## CuLi₂RbS₂ (P6̄m2)
PBEsol results
enthalpy of formation: -0.33 eV per atom

## Cu₅Zn₃O₈ (P4mm)
PBE+D3(BJ) results
enthalpy of formation: -0.59 eV per atom